{"formula": "Pt atom adsorbed on the surface of a freestanding 1T-SnSe2 monolayer", "xc": "r2SCAN+rVV10", "remark": "the adatom has sunk in, nearly as a split interstitial; not checked against measurements", "formation energy when neutral (from fcc Pt) [eV]": 0.69}
{"formula": "gaseous RhCl2(OH)", "case": "name: dichloro(hydroxo)rhodium", "xc": "G0W0@ωB97X-D3(BJ)//ωB97X-D3(BJ)", "remark": "not checked against measurements; a ground state's spin is unsure", "binding energy of occupied level 1 (counted from the highest, with levels of like energy grouped) [eV]": 10.1, "binding energy of occupied level 2 (counted from the highest, with levels of like energy grouped) [eV]": 10.5, "binding energy of occupied level 3 (counted from the highest, with levels of like energy grouped) [eV]": 11.6, "binding energy of occupied level 4 (counted from the highest, with levels of like energy grouped) [eV]": 12.3, "binding energy of occupied level 5 (counted from the highest, with levels of like energy grouped) [eV]": 12.4, "binding energy of occupied level 6 (counted from the highest, with levels of like energy grouped) [eV]": 13.4}
{"formula": "Nb at the Σ13 (31-40)[0001] STGB in hcp Ru", "case": "one solute per 0.83 nm² of boundary area", "xc": "RPBE", "remark": "the same calculation in r2SCAN missed its lab check", "segregation energy from a substitutional site in bulk Ru (negative if bound) (most stable site) [eV]": -0.93}
{"formula": "the aqueous cleavage of the Ge-Si bond of GeH(SiH3)2-SiH3 (a cluster model of SiGe) by acid hydrolysis with H3O⁺", "case": "3 further explicit waters, etchant at 1 mol/L, an alternative to the lowest path found, dissociative path", "xc": "LC-ωPBE-D3(BJ)/SMD//B3LYP-D4", "remark": "this method missed its lab check; rough, as a constrained structure stands in for a saddle; ωB97M-V's barriers for Ge and SiGe are far above those from measured etch rates", "Gibbs energy barrier at 25 °C (largest rise from the reactants or any minimum reached first) [kJ/mol]": 213.9}
{"formula": "amorphous In-Zn oxide (In:Zn = 1:3)", "case": "Zn atom (bonded to 4 O; 3.42 Å from the defect) at an O vacancy (charge 0; the missing O was bonded to 2 In and 1 Zn; nearest metals In at 2.0 Å, In at 2.1 Å, Zn at 2.6 Å, Zn at 2.8 Å and Zn at 3.4 Å)", "xc": "LAK on r2SCAN geometries", "remark": "such values missed their lab check; a learned potential made the glass; it may ionize in a larger cell", "quadrupole coupling C_Q of ⁶⁷Zn [MHz]": 18.4}
{"formula": "gas-phase dissociative electron attachment e⁻ + Zr(GeH3)(NMe2)3 → Zr(NMe2)3⁻ + GeH3", "xc": "ωB97M-V//ωB97X-D3(BJ)", "remark": "not checked against measurements", "thermochemical threshold energy at 0 K [eV]": 2.84}
{"formula": "bare Ge(111), with adatoms and rest atoms (2×2)", "case": "etch step COF2(g) → COF (on 1 Ge) + F (on 1 Ge) (COF2 breaking its C-F bond), 1.66 nm² slab model", "xc": "r2SCAN+rVV10", "remark": "not checked against measurements", "adsorption energy before reaction (negative if bound) [eV]": -0.26, "reaction energy (from the separated reactants to the product) [eV]": -1.57}
{"formula": "Ge segregated at the Σ3 (112)[1-10] symmetric tilt grain boundary in fcc Ir", "case": "substitutional at the most open Ir site, one solute per 0.72 nm²", "xc": "r²SCAN", "remark": "this method missed its lab check", "segregation energy from a substitutional site in bulk Ir (negative if bound) [eV]": -0.38}
{"formula": "monoclinic Ga2O3", "case": "complex of indium replacing gallium and beryllium replacing gallium, charge +1, spin 1, on the Ga site with 4 O at a mean 1.84 Å and the Ga site with 6 O at a mean 2.00 Å, about C1 symmetry, nucleus: Ga with 4 O at 1.82 to 1.93 Å, 3.2 Å from the atom with the most spin", "xc": "r2SCAN on HSE06 geometries", "remark": "the isotropic part lacks core polarization; in a test radical the isotropic part was over 25% off the all-electron value", "isotropic ⁶⁹Ga hyperfine coupling a [MHz]": -32.6, "axial ⁶⁹Ga hyperfine coupling b (A∥ = a + 2b) [MHz]": 0.64}
{"formula": "HfZrO4", "sg": "Pc", "case": "Sr on Hf's site next to a vacancy of O, polar orthorhombic phase, Hf and Zr in alternate (001) planes, charge -1, spin 1/2, on the O site with 2 Hf and 1 Zr at a mean 2.11 Å, about C1 symmetry, nucleus: Sr with 7 O at 2.33 to 2.89 Å, part of the defect, 3.67 Å from the atom with the most spin", "xc": "DD-PBE0 on HSE06 geometries", "remark": "the sign means little, as η is near 1", "quadrupole coupling eQVzz/h of ⁸⁷Sr [MHz]": 68.7}
{"formula": "adsorbed CHC on Al/Cu-terminated θ-CuAl2(101)", "case": "lateral cell area: 1.41 nm²", "xc": "r2SCAN+rVV10//rev-vdW-DF2", "remark": "not checked against measurements; the surface itself rearranges", "mean formation energy per adsorbate (5.7 per nm², against CH4(g) and H2(g)) [eV]": 3.56, "mean formation energy per adsorbate (8.5 per nm², against CH4(g) and H2(g)) [eV]": 3.83, "mean formation energy per adsorbate (12.8 per nm², against CH4(g) and H2(g)) [eV]": 4.14}
{"formula": "cobalt interstitial in amorphous GeSe2", "case": "q = +1, mean over supercells", "xc": "r²SCAN", "remark": "a learned potential made the glass", "strain energy of the glass (at the transition state of migration) [eV]": 0.81}
{"formula": "antipolar orthorhombic (Pbca) Hf0.5Zr0.5O2 with Gd on 12.5% of the cation sites and compensating vacancies on 3.12% of the O sites", "case": "clamped to the polar phase's (111) plane at -2% biaxial strain, in its own lowest orientation, one quasi-random Hf14Zr14Gd4O62 cell", "xc": "r²SCAN", "remark": "not checked against measurements", "shortest edge of the pseudocubic cell [Å]": 5.078, "middle edge of the pseudocubic cell [Å]": 5.124, "longest edge of the pseudocubic cell [Å]": 5.216}
{"formula": "amorphous indium-zinc oxide (1:5 In:Zn)", "case": "O atom (bonded to 1 In and 3 Zn; 2.59 Å from the defect) at interstitial H (charge -1; as H on metal; nearest metals Zn at 1.7 Å, Zn at 1.7 Å, Zn at 2.6 Å, In at 2.6 Å and In at 3.3 Å)", "xc": "r²SCAN", "remark": "not checked against measurements; a learned potential made the glass; usually not the lowest form at this charge; without the cell's charged background, about 0.2 eV higher per unit of positive charge; with the core hole its sign may differ", "initial-state O 1s binding-energy shift (relative to its element's mean in the defect-free film) [eV]": 0.35, "initial-state O 1s binding-energy shift (relative to the same atom without the defect) [eV]": 0.36}
{"formula": "the reaction SiH4* + Cl* → SiH3* + HCl* on Si-terminated NiSi2(111) precovered with 9.5 Cl per nm²", "case": "1.15 nm² cell", "xc": "RPBE//rev-vdW-DF2", "remark": "not checked against measurements; the surface itself rearranges; the layer rearranges into a higher form than its reference, and a lower one may exist", "reaction energy (each species adsorbed separately) [eV]": 0.81}
{"formula": "wurtzite AlN", "sg": "No. 186", "case": "complex of an aluminum monovacancy and gallium replacing aluminum, charge 0, spin 3/2, about Cs symmetry, nucleus: Ga with 4 N at 1.92 to 1.95 Å, part of the defect, 3.75 Å from the atom with the most spin", "xc": "r2SCAN on HSE06 geometries", "remark": "the isotropic part lacks core polarization; in a test radical the isotropic part was over 25% off the all-electron value", "isotropic ⁶⁹Ga hyperfine coupling a [MHz]": -27.9, "axial ⁶⁹Ga hyperfine coupling b (A∥ = a + 2b) [MHz]": 1.03}